Relaxed structures from a DFT study of interstitial H near the interface of GeO2 on Ge(001)

They can include metastable forms and reference structures, such as a clean host or a free molecule. Learned potentials proposed many of the starting structures, and made any amorphous part.

A periodic cell (Ge124H7O63, charge -1), relaxed in HSE06:
194
Lattice="11.3532 0 0 0 11.3532 0 0.4811 -0.3806 28.5721" pbc="T T T"
H 4.374 9.278 0.119
O 5.04 4.847 0.165
O 5.933 0.342 0.501
O 8.615 8.26 0.838
O 3.18 2.834 0.874
H 11.146 5.436 1.059
Ge 7.224 1.286 1.264
Ge 9.792 9.498 1.343
Ge 2.098 7.448 1.377
Ge 1.983 1.658 1.456
Ge 4.308 4.032 1.54
Ge 10.183 4.371 1.579
Ge 7.448 7.126 1.587
Ge 3.896 9.19 1.552
Ge 0.224 8.404 2.678
Ge 3.057 11.192 2.74
Ge 8.629 11.194 2.685
Ge 5.936 2.734 2.796
Ge 0.199 2.76 2.777
Ge 2.989 5.635 2.798
Ge 5.773 8.351 2.876
Ge 8.712 5.619 3.016
Ge 10.094 1.271 4.111
Ge 4.506 1.257 4.173
Ge 1.575 4.201 4.215
Ge 1.534 9.882 4.176
Ge 7.213 9.858 4.193
Ge 7.267 4.143 4.294
Ge 4.439 6.909 4.308
Ge 10.213 7.053 4.26
Ge 3.045 2.73 5.548
Ge 8.726 2.697 5.607
Ge 2.985 8.426 5.592
Ge 8.701 8.463 5.586
Ge 0.131 11.262 5.614
Ge 5.843 5.525 5.719
Ge 0.206 5.593 5.682
Ge 5.869 11.254 5.671
Ge 1.594 1.339 6.979
Ge 10.118 4.146 7.038
Ge 7.297 7.018 7.012
Ge 4.417 9.825 7.031
Ge 7.302 1.315 7.064
Ge 4.415 4.103 7.081
Ge 1.618 7.009 7.076
Ge 10.085 9.851 7.062
Ge 2.995 -0.086 8.409
Ge 0.203 2.741 8.441
Ge 8.692 5.589 8.423
Ge 5.863 8.415 8.438
Ge 8.692 -0.094 8.502
Ge 5.865 2.715 8.475
Ge 3.023 5.568 8.485
Ge 0.163 8.415 8.459
Ge 7.282 4.184 9.845
Ge 1.603 9.842 9.84
Ge 4.41 1.304 9.859
Ge 10.149 1.329 9.877
Ge 1.594 4.148 9.9
Ge 4.465 6.996 9.875
Ge 10.089 6.99 9.875
Ge 7.254 9.831 9.897
Ge 8.73 2.795 11.239
Ge 0.206 -0.118 11.278
Ge 5.791 -0.116 11.286
Ge 3.029 2.724 11.311
Ge 5.865 5.566 11.291
Ge 11.511 5.577 11.286
Ge 3.041 8.445 11.255
Ge 8.679 8.409 11.311
Ge 7.238 1.39 12.557
Ge 1.603 7.028 12.631
Ge 1.634 1.257 12.722
Ge 4.439 4.171 12.727
Ge 10.12 4.165 12.74
Ge 7.245 6.987 12.73
Ge 10.14 9.832 12.7
Ge 4.395 9.838 12.772
Ge 8.636 -0.02 13.921
Ge 5.892 2.733 14.096
Ge 11.574 2.685 14.085
Ge 2.974 5.62 14.072
Ge 8.698 5.613 14.146
Ge 0.257 8.415 14.123
Ge 5.793 8.384 14.159
Ge 2.994 -0.123 14.273
Ge 7.316 9.876 15.35
Ge 10.07 1.272 15.411
Ge 1.636 4.128 15.469
Ge 7.283 4.166 15.537
Ge 10.202 6.985 15.531
Ge 4.554 1.284 15.576
Ge 4.267 7.039 15.611
Ge 1.558 9.786 15.761
Ge 9.189 8.946 16.578
Ge 8.963 2.927 16.82
Ge 3.38 3.035 16.832
Ge 5.657 5.464 16.816
Ge 10.886 10.786 16.767
Ge 6.003 -0.18 16.903
Ge 11.374 5.294 16.864
O 10.1 4.164 17.315
Ge 2.951 8.395 17.312
O 4.508 4.263 17.456
H 6.899 0.683 17.794
O 6.469 6.444 18.049
H 0.652 5.689 18.175
O 8.485 8.753 18.19
O 2.658 2.318 18.265
O 10.733 0.14 18.398
O 8.491 2.246 18.378
Ge 4.685 9.763 18.395
O 2.128 7.403 18.605
O 3.896 11.014 19.335
O 10.701 7.378 19.412
O 6.663 3.923 19.499
O 5.638 8.772 19.494
O 1.038 9.672 19.516
Ge 6.359 7.199 19.63
Ge 9.22 8.29 19.7
Ge 0.973 7.96 19.821
Ge 2.525 2.884 19.909
Ge 8.184 3.108 19.861
Ge 11.053 10.72 19.928
O 0.876 3.406 20.033
O 3.689 4.153 20.186
O 9.512 4.142 20.325
O 7.937 7.357 20.404
O 9.72 9.746 20.535
Ge 5.359 4.408 20.59
O 5.432 6.144 20.665
Ge 3.902 0.241 20.974
O 11.586 0.544 21.044
O 2.833 1.607 21.031
O 7.947 1.973 21.151
Ge 10.992 3.82 21.202
O 5.535 0.746 21.318
O 1.216 7.731 21.528
O 11.615 5.238 21.919
Ge 6.478 1.974 22.104
O 5.769 3.578 22.072
O 3.326 10.399 22.056
O 5.263 8.377 22.405
O 10.731 2.677 22.485
Ge 11.317 1.05 22.689
Ge 0.439 6.729 22.761
Ge 4.284 9.515 23.243
O 10.18 -0.058 23.349
Ge 5.835 6.909 23.375
O 10.242 7.263 23.368
H 7.639 5.433 23.503
O 1.366 1.045 23.714
O 6.903 1.586 23.728
O 3.517 2.923 23.731
O 4.186 6.119 23.796
H 3.698 3.864 23.866
O 8.455 5.088 23.912
O 5.046 10.817 24.148
O 1.44 6.542 24.152
O 3.051 8.802 24.244
Ge 6.562 0.126 24.611
Ge 2.191 2.277 24.633
Ge 9.357 6.386 24.633
Ge 3.039 7.1 24.63
O 7.929 10.393 24.555
O 5.721 8.028 24.913
Ge 9.555 10.954 24.947
O 1.078 3.569 24.977
O 8.48 7.524 25.626
O 10.426 9.6 25.638
O 10.49 5.612 25.696
H 9.578 0.813 25.859
O 2.841 1.491 26.047
Ge 11.495 4.323 26.216
Ge 6.851 7.857 26.177
O 6.43 0.628 26.286
O 3.084 6.915 26.383
O 1.616 10.229 26.503
O 10.533 3.031 26.924
Ge 11.505 9.419 26.978
Ge 2.654 0.131 27.091
O 6.342 6.473 27.122
O 6.745 9.274 27.232
O 0.484 7.748 27.323
O 1.209 5.02 27.427
O 4.183 10.756 27.511
Ge 5.935 10.811 27.466
Ge 1.847 6.66 27.578
O 8.141 4.301 27.683
Ge 9.395 3.214 28.252
Ge 6.956 5.417 28.346
O 1.808 0.65 28.534
O 8.661 1.635 28.542
O 10.763 9.999 28.463

A periodic cell (Ge248H13O126, charge +1), relaxed in HSE06:
387
Lattice="11.3532 11.3532 0 -11.3532 11.3532 0 0.4811 -0.3806 28.5721" pbc="T T T"
O -0.762 21.622 0.011
H -7.061 9.329 0.056
H 4.297 9.315 0.057
O 4.99 16.201 0.131
O -6.328 16.189 0.152
O 5.844 11.828 0.546
O -5.591 11.922 0.559
O -2.78 8.235 0.799
O 3.155 14.175 0.833
O -2.739 19.61 0.794
O -8.188 14.196 0.855
H -0.215 5.442 1.028
H -0.183 16.772 1.022
Ge 2.021 7.436 1.337
Ge -1.601 9.475 1.316
Ge -4.175 12.71 1.304
Ge 7.2 12.69 1.315
Ge 2.003 18.79 1.295
Ge -9.394 13.026 1.436
Ge 1.973 12.996 1.445
Ge -1.55 20.821 1.379
Ge -1.183 4.374 1.542
Ge -7.514 9.178 1.494
Ge 3.862 9.18 1.501
Ge -7.071 15.387 1.541
Ge 4.263 15.382 1.518
Ge -1.162 15.715 1.534
Ge -3.875 18.489 1.638
Ge -3.912 7.12 1.653
Ge -2.768 11.193 2.646
Ge 0.173 8.396 2.68
Ge -8.328 11.182 2.708
Ge 3.043 11.176 2.729
Ge 8.611 11.194 2.669
Ge 0.194 19.719 2.72
Ge 0.165 2.756 2.758
Ge 2.938 5.633 2.775
Ge -5.45 14.126 2.844
Ge 0.17 14.089 2.753
Ge 5.894 14.12 2.823
Ge 2.922 16.989 2.751
Ge -5.632 8.365 2.853
Ge 5.746 8.361 2.851
Ge -2.634 5.596 3.031
Ge -2.616 16.945 3.019
Ge -1.293 12.607 4.084
Ge 10.071 12.618 4.098
Ge 1.535 4.194 4.202
Ge -9.837 9.879 4.168
Ge -4.18 9.864 4.17
Ge 1.51 9.876 4.16
Ge 7.187 9.863 4.177
Ge -6.881 12.6 4.163
Ge 4.485 12.6 4.172
Ge 1.536 15.54 4.193
Ge -4.11 4.152 4.308
Ge 4.403 6.917 4.276
Ge -1.156 7.036 4.279
Ge -4.098 15.516 4.312
Ge 4.385 18.263 4.27
Ge -1.148 18.368 4.297
Ge -8.343 14.078 5.539
Ge 3.012 14.076 5.538
Ge -2.649 2.688 5.605
Ge -8.395 8.421 5.591
Ge 2.96 8.422 5.585
Ge -2.693 8.457 5.574
Ge 0.097 11.253 5.599
Ge -2.645 14.039 5.603
Ge -2.685 19.803 5.579
Ge 0.103 22.608 5.605
Ge 0.191 5.581 5.697
Ge 5.852 11.248 5.672
Ge -5.512 11.25 5.667
Ge -5.542 16.897 5.71
Ge 0.196 16.913 5.707
Ge 5.802 16.893 5.703
Ge -1.258 4.133 7.038
Ge -4.094 7.017 7.009
Ge -6.957 9.814 7.027
Ge -1.301 9.845 7.046
Ge 4.396 9.817 7.025
Ge 10.055 9.844 7.048
Ge -9.791 12.685 6.973
Ge 1.56 12.683 6.969
Ge -1.256 15.475 7.046
Ge -4.09 18.372 7.016
Ge 1.604 7.004 7.076
Ge -4.074 12.662 7.056
Ge 7.285 12.66 7.061
Ge -6.964 15.457 7.062
Ge 4.387 15.454 7.064
Ge 1.601 18.353 7.079
Ge -2.691 5.58 8.416
Ge -5.516 8.409 8.45
Ge 0.136 8.41 8.449
Ge -8.384 11.26 8.402
Ge 2.969 11.259 8.401
Ge -2.69 16.93 8.418
Ge 0.174 2.727 8.45
Ge 3.004 5.56 8.488
Ge 5.836 8.411 8.45
Ge 8.671 11.249 8.505
Ge -2.684 11.252 8.502
Ge -5.514 14.067 8.464
Ge 0.176 14.072 8.456
Ge 5.84 14.064 8.464
Ge 3.003 16.912 8.49
Ge 0.133 19.761 8.451
Ge -4.101 4.176 9.84
Ge -9.778 9.835 9.83
Ge 1.578 9.833 9.832
Ge -6.968 12.654 9.845
Ge 4.387 12.65 9.845
Ge -4.103 15.53 9.842
Ge -1.234 1.317 9.89
Ge 1.572 4.138 9.897
Ge -6.912 6.982 9.884
Ge -1.283 6.977 9.861
Ge 4.442 6.984 9.885
Ge -4.12 9.827 9.898
Ge 7.232 9.826 9.9
Ge -1.236 12.667 9.894
Ge 1.572 15.489 9.899
Ge -1.288 18.331 9.864
Ge 0.187 -0.131 11.284
Ge 3.01 2.715 11.311
Ge -2.661 2.788 11.25
Ge 5.839 5.55 11.305
Ge 0.138 5.567 11.287
Ge -8.347 8.437 11.256
Ge -2.693 8.391 11.3
Ge 3.009 8.436 11.263
Ge 8.655 8.392 11.307
Ge -5.584 11.242 11.282
Ge 0.19 11.219 11.285
Ge 5.77 11.239 11.287
Ge -2.662 14.143 11.251
Ge 3.013 14.066 11.308
Ge 0.132 16.919 11.285
Ge 5.84 16.899 11.302
Ge 1.589 7.002 12.642
Ge -4.157 12.746 12.575
Ge 7.198 12.743 12.577
Ge 1.581 18.36 12.632
Ge 1.618 1.253 12.72
Ge 4.417 4.148 12.74
Ge -1.259 4.161 12.742
Ge -4.123 6.971 12.72
Ge 7.229 6.97 12.732
Ge -1.225 9.796 12.688
Ge 10.124 9.802 12.69
Ge 1.624 12.603 12.717
Ge -1.26 15.515 12.746
Ge 4.42 15.495 12.738
Ge -6.984 9.838 12.757
Ge 4.374 9.834 12.768
Ge -2.73 11.315 13.884
Ge 8.623 11.318 13.896
Ge 0.211 2.688 14.085
Ge 2.966 5.602 14.101
Ge -5.581 8.372 14.132
Ge 0.227 8.372 14.129
Ge 0.215 14.037 14.079
Ge -5.509 14.069 14.144
Ge 5.849 14.063 14.148
Ge 2.956 16.955 14.078
Ge 0.224 19.731 14.126
Ge -2.688 5.6 14.156
Ge 5.777 8.371 14.155
Ge -2.685 16.955 14.167
Ge -8.372 11.232 14.273
Ge 2.988 11.236 14.277
Ge -4.06 9.869 15.301
Ge 7.304 9.867 15.323
Ge -1.288 12.598 15.364
Ge 10.054 12.616 15.376
Ge 1.606 4.129 15.5
Ge 1.611 15.479 15.485
Ge -4.105 4.168 15.559
Ge -1.195 6.967 15.557
Ge 4.272 7.028 15.633
Ge -6.848 12.618 15.64
Ge -4.104 15.514 15.563
Ge -1.187 18.327 15.564
Ge 4.267 18.38 15.593
Ge 1.545 9.775 15.712
Ge 4.514 12.613 15.654
Ge 1.538 21.128 15.715
Ge -2.208 8.952 16.557
Ge 9.168 8.964 16.579
Ge -0.469 10.764 16.721
Ge 10.895 10.797 16.736
Ge -2.422 2.893 16.788
Ge -2.412 14.226 16.769
Ge 3.322 3.037 16.908
Ge -0.027 5.272 16.896
Ge 5.641 5.452 16.896
Ge -5.345 11.135 16.892
Ge 6.018 11.126 16.918
Ge 3.326 14.396 16.899
Ge -0.02 16.615 16.887
Ge 5.626 16.817 16.864
Ge 2.935 19.731 17.248
O -1.271 4.099 17.329
Ge 2.932 8.402 17.275
O -1.276 15.447 17.301
O 4.493 4.237 17.506
O 4.486 15.607 17.498
H -4.459 11.978 17.809
H 6.903 11.972 17.832
H 0.572 5.64 18.235
O 6.406 6.338 18.245
O -4.984 6.437 18.156
O -2.961 8.825 18.167
O 8.431 8.809 18.197
H 0.57 16.955 18.235
O -2.872 13.489 18.322
O 8.439 13.52 18.332
O 2.547 2.47 18.404
Ge -6.686 9.726 18.36
Ge 4.699 9.695 18.397
O -0.492 11.467 18.361
O 10.871 11.532 18.371
O 2.537 13.8 18.368
O 2.105 18.707 18.517
O 2.055 7.448 18.563
O -7.424 11.077 19.25
O -0.708 7.509 19.347
O 3.96 11.034 19.288
O -0.672 18.804 19.349
O 1.146 21.001 19.531
O 5.486 8.668 19.626
O -5.86 8.752 19.595
O -4.623 15.169 19.565
O 6.758 15.297 19.567
Ge -5.018 7.233 19.71
Ge -2.189 8.412 19.665
Ge 0.982 19.282 19.74
Ge -2.116 19.757 19.68
Ge 6.396 7.192 19.767
Ge 0.93 7.975 19.8
O 1.094 9.707 19.817
Ge -3.08 14.351 19.806
Ge 8.236 14.377 19.826
Ge -0.284 10.777 19.935
Ge 11.195 10.752 19.885
Ge 2.6 14.304 20.029
Ge 2.662 2.993 20.051
O -1.696 3.951 20.208
O -1.728 15.363 20.183
O 3.832 4.279 20.261
O 3.84 15.498 20.257
O -3.427 7.474 20.431
O 1.112 15.101 20.42
O 1.149 3.68 20.54
O 7.977 7.514 20.48
O 9.814 9.844 20.5
O -1.672 9.859 20.504
Ge -5.845 15.727 20.681
Ge 5.487 15.79 20.681
O -5.763 6.16 20.884
Ge -7.309 11.564 20.898
Ge 3.956 11.583 20.922
O 0.471 0.561 20.989
O 5.771 6.073 21.001
O 0.116 12.079 20.983
O 2.846 12.908 21.042
O -8.189 13.055 21.113
O -3.27 13.282 21.171
O 7.98 13.275 21.15
Ge -0.39 3.779 21.341
O -5.646 11.912 21.323
Ge -0.383 15.255 21.286
O 1.209 7.429 21.438
O 5.562 12.066 21.388
O 1.267 18.941 21.43
O 3.512 10.242 21.945
O -7.85 10.265 21.913
Ge -4.747 13.192 22.076
Ge 6.525 13.32 22.11
O -5.615 14.735 22.124
O -0.435 16.794 22.054
O -0.448 5.244 22.245
O 5.846 14.925 22.154
O -0.676 2.522 22.506
O 5.634 8.342 22.523
Ge 0.177 1.012 22.646
O -5.692 8.416 22.58
O -0.623 14.127 22.584
Ge -0.116 12.466 22.663
Ge 0.459 18.094 22.736
Ge 0.359 6.666 22.761
Ge -6.939 9.507 23.189
Ge 4.461 9.505 23.184
O -1.302 11.385 23.281
H -7.319 14.406 23.29
O 10.593 11.119 23.38
O 1.669 1.221 23.526
O -0.963 7.517 23.556
O 3.416 14.181 23.614
O -3.604 17.701 23.605
O -0.879 18.899 23.593
O -3.68 6.416 23.701
Ge 6.229 7.174 23.663
O 1.281 12.354 23.702
O -4.394 12.884 23.736
Ge -5.261 7.176 23.761
O 6.902 12.981 23.758
O 1.722 17.62 23.838
O 3.477 3.491 23.945
O 1.648 6.293 23.905
O 4.658 17.498 23.946
H 4.551 5.162 23.965
O 4.624 6.141 23.952
H 3.923 14.91 23.983
O -8.122 8.63 24.124
O 3.292 8.617 24.131
O -6.31 10.833 24.136
O 5.145 10.749 24.171
O 8.047 10.475 24.366
Ge -2.066 18.02 24.549
Ge 3.183 18.289 24.546
Ge 2.213 2.463 24.623
Ge -2.16 6.73 24.599
Ge 3.053 6.992 24.62
O -3.417 10.376 24.639
Ge 6.652 11.491 24.603
Ge 2.121 13.589 24.605
Ge -4.783 11.458 24.656
Ge 9.631 11.119 24.844
O 0.884 3.54 24.869
Ge -1.814 11.071 24.924
O 1.056 14.916 24.953
O -1.304 16.537 25.037
O 6.066 8.127 25.099
O -1.35 5.287 25.161
O -5.347 8.227 25.165
H 9.543 12.491 25.481
O -0.84 9.782 25.559
H -1.833 12.306 25.801
O 10.217 9.879 25.904
O -2.631 18.901 25.949
Ge -0.161 4.331 26.006
O -2.654 7.67 25.996
O 2.823 12.846 26.015
O -8.445 13.029 26.01
Ge -0.113 15.661 25.985
O 3.079 6.686 26.313
O -9.804 10.497 26.321
O -4.954 12.032 26.292
O 6.563 11.96 26.277
O 3.078 18.002 26.265
Ge 7.103 7.93 26.491
Ge -4.294 8.02 26.523
O 1.727 10.171 26.483
O -1 3.027 26.813
O -0.965 14.365 26.799
O 0.605 19.236 26.796
O 0.499 7.73 26.894
Ge 0.196 9.443 26.893
Ge 0.205 20.918 26.938
Ge -8.702 11.64 27.026
Ge 2.693 11.484 27.072
O 0.864 5.099 27.203
O 6.396 6.538 27.233
O 0.744 16.575 27.204
O -4.957 6.603 27.273
O 6.898 9.38 27.415
O -7.211 10.801 27.403
O 4.254 10.762 27.377
Ge 1.73 18.031 27.409
Ge 1.721 6.614 27.489
O -4.511 9.46 27.482
Ge -5.469 10.943 27.544
Ge 5.986 10.89 27.514
O -3.265 4.333 27.684
O -3.228 15.686 27.669
Ge -2.018 3.224 28.236
Ge -1.989 14.567 28.221
Ge -4.422 5.415 28.442
O -0.518 9.893 28.421
Ge -4.39 16.752 28.443
O 1.833 11.962 28.508
O -9.559 12.107 28.466
O -2.748 13.006 28.54
O 8.611 13.002 28.552
